NiMnO2 (R-3m) by r2SCAN+U -> density 6.06 g/cm³, energy above competing phases 11 meV/atom
NaInAl2Se4 (I422) by r2SCAN+rVV10 -> density 4.37 g/cm³, energy above competing phases 47 meV/atom, cohesive energy 3.74 eV/atom
CaY3CuAu3Si4 (Cmcm) by r²SCAN -> density 7.28 g/cm³, energy above competing phases 78 meV/atom, cohesive energy 4.70 eV/atom, states at Fermi level 0.49 per eV per atom
NaNi3O6 (C2/m) by r2SCAN+U -> density 4.27 g/cm³, energy above competing phases 21 meV/atom
KGaW6Te6 (P-6) by r²SCAN -> density 8.90 g/cm³, energy above competing phases 86 meV/atom, cohesive energy 4.86 eV/atom
CsLi17Nb18O36 (P-3m1) by r²SCAN -> density 5.87 g/cm³, energy above competing phases 36 meV/atom, cohesive energy 5.97 eV/atom
Ca7Mn16SiAs16 (Cm) by r²SCAN -> density 4.63 g/cm³, energy above competing phases 54 meV/atom, cohesive energy 3.72 eV/atom
LiInSe2 (P-4m2) by r2SCAN+rVV10 -> density 4.52 g/cm³, energy above competing phases -51 meV/atom, cohesive energy 3.44 eV/atom; vs expt.: LiInSe2 (orthorhombic, Pna21): density = 4.47 g/cm³
LaZnSnO (P4/nmm) by PBEsol -> density 6.66 g/cm³, energy above competing phases 39 meV/atom, states at Fermi level 0.18 per eV per atom
TbPdTl (P-62m) by r²SCAN -> density 11.75 g/cm³, energy above competing phases -24 meV/atom, states at Fermi level 0.77 per eV per atom
Ni9Zn11 (P4/m) by r²SCAN -> density 8.80 g/cm³, cohesive energy 3.13 eV/atom, states at Fermi level 0.302 per eV per atom
ordered Ga0.25Al0.75Sb (Pmn2_1) by r2SCAN+rVV10 -> density 4.56 g/cm³, energy above competing phases 11 meV/atom, cohesive energy 3.40 eV/atom